Computed values

r2SCAN predicts that GeSi5 (space group Imm2) (-2.25% uniaxial strain along [010]) has a first-shell Ge bond distance (max.) of 2.389 Å and an average transverse strain of 0.442 %.
r2SCAN predicts that ScGe2 (scandium digermanide) (space group Cmcm) (+2.4% axial strain in the [001] direction) has a first-shell Ge bond distance (max.) of 3.054 Å and an average transverse strain of -0.630 %.
r2SCAN predicts that Ag2GeSTe2 (space group Cmc2_1) (at 3 GPa) has a first-shell Ge bond distance (max.) of 2.517 Å and a volumetric strain of -5.659 %.
r2SCAN predicts that monoclinic copper germanium sulfide ((001) plane strained biaxially by -0.75%) has a first-shell Ge bond distance (max.) of 2.355 Å and a strain along the (001) plane normal of 0.516 %.
HSE06 predicts that ZrGeO4 (space group Cmmm) (at 6 GPa) has a first-shell Ge bond distance (max.) of 1.941 Å and a volumetric strain of -2.422 %.
r2SCAN predicts that CrB-type YGe (space group Cmcm) (+0.8% biaxial strain in the (001) plane) has a first-shell Ge bond distance (max.) of 3.236 Å and a strain along the (001) plane normal of -0.486 %.
r2SCAN gives SiGe (space group P21) (-3% uniaxial strain along [100]) a first-shell Ge bond distance (max.) of 2.468 Å and an average transverse strain of 0.542 %.
r2SCAN predicts that CaGeO5Zr (space group C2/c) ((001) plane strained biaxially by +1.6%) has a first-shell Ge bond distance (max.) of 1.765 Å and a strain along the (001) plane normal of -1.208 %.
HSE06 predicts that Cs2GeP2 (space group Ibam) ((100) plane strained biaxially by -1.2%) has a first-shell Ge bond distance (max.) of 2.354 Å and a strain along the (100) plane normal of 0.998 %.
r2SCAN predicts that C3GeSi4 (space group Pmm2) ((001) plane strained biaxially by -1%) (remark: doubtful: the k-mesh, or the interpolation on it, may be too coarse) has a first-shell Ge bond distance (max.) of 2.336 Å.
r2SCAN gives ordered Sn0.5Ge0.5O2 (space group Cmmm) ((001) plane strained biaxially by +3%) a first-shell Ge bond distance (max.) of 1.941 Å and a strain along the (001) plane normal of -1.804 %.
r2SCAN predicts that ZnGeO3 (space group Amm2) (+2.4% uniaxial strain along [010]) has a first-shell Ge bond distance (max.) of 1.808 Å and an average transverse strain of -0.860 %.
r2SCAN predicts that CGe2SiSn4 (space group Amm2) has a first-shell Ge bond distance (max.) of 2.072 Å.
r2SCAN predicts that GeSi2 (space group Imma) (+0.5% axial strain in the [010] direction) has a first-shell Ge bond distance (max.) of 2.434 Å and an average transverse strain of -0.096 %.
r2SCAN gives ordered Sn0.1Ge0.3Si0.6 (space group Imm2) a first-shell Ge bond distance (max.) of 2.579 Å.
r2SCAN predicts that ordered PbSi0.5Ge1.5 (space group Cm) (at 6 GPa) has a first-shell Ge bond distance (max.) of 2.658 Å and a volumetric strain of -8.947 %.
r2SCAN gives ordered Sn0.375Ge0.625 (space group Cm) ((001) plane strained biaxially by +3%) a first-shell Ge bond distance (max.) of 2.761 Å and a strain along the (001) plane normal of -1.916 %.
r2SCAN gives Si6CSn2Ge3 (space group C2) (+1.6% biaxial strain in the (001) plane) a first-shell Ge bond distance (max.) of 2.530 Å and a strain along the (001) plane normal of -0.896 %.
r2SCAN gives GePb5Sn2 (space group Cmm2) a first-shell Ge bond distance (max.) of 2.793 Å.
PBEsol gives ordered Sn0.5Ge2.5C (space group Cmm2) a first-shell Ge bond distance (max.) of 2.527 Å.
r2SCAN gives orthorhombic Cu2GeSe3 (space group Imm2) a first-shell Ge bond distance (max.) of 2.505 Å.
r2SCAN gives ordered Ge0.5Si0.5O2 (space group Cmmm) ((001) plane strained biaxially by -2%) a first-shell Ge bond distance (max.) of 1.871 Å and a strain along the (001) plane normal of 1.210 %.
r2SCAN predicts that ordered Sr0.25Ca0.75Ge (space group Cm) (+1% axial strain in the [100] direction) has a first-shell Ge bond distance (max.) of 2.610 Å and an average transverse strain of -0.220 %.
r2SCAN gives PtGe2 (platinum digermanide) (space group Pnnm) ((001) plane strained biaxially by +1%) a first-shell Ge bond distance (max.) of 2.561 Å and a strain along the (001) plane normal of -1.206 %.
r2SCAN predicts that K2GeBr4 (space group C2/m) (+1% biaxial strain in the (001) plane) has a first-shell Ge bond distance (max.) of 2.865 Å and a strain along the (001) plane normal of -0.716 %.
r2SCAN+rVV10 predicts that Ge3Se2Sn3Te4 (space group Cm) (remark: doubtful: the cell's symmetry or starting geometry may have kept it from a lower structure) has a first-shell Ge bond distance (max.) of 3.222 Å.
rVV10 gives CaGe3S4 (space group Pm) ((010) plane strained biaxially by +1.2%) a first-shell Ge bond distance (max.) of 3.166 Å and a strain along the (010) plane normal of -0.664 %.
HSE06 predicts that CaGe2O5 (space group P-1) (+1% biaxial strain in the (100) plane) has a first-shell Ge bond distance (max.) of 1.944 Å and a strain along the (100) plane normal of -0.561 %.
r2SCAN predicts that C3GeSi3Sn (space group Cm) ((010) plane strained biaxially by +0.5%) has a first-shell Ge bond distance (max.) of 2.442 Å and a strain along the (010) plane normal of -0.206 %.
r2SCAN gives GeRu5 (space group P2/m) (-1% axial strain in the [010] direction) a first-shell Ge bond distance (max.) of 2.795 Å and an average transverse strain of 0.384 %.
r2SCAN predicts that ZrSi2-type hafnium digermanide has a first-shell Ge bond distance (max.) of 2.865 Å.
HSE06 gives ordered Sn0.125Ge0.125Si0.75 (space group Pmm2) (at 2 GPa) a first-shell Ge bond distance (max.) of 2.397 Å and a volumetric strain of -2.206 %.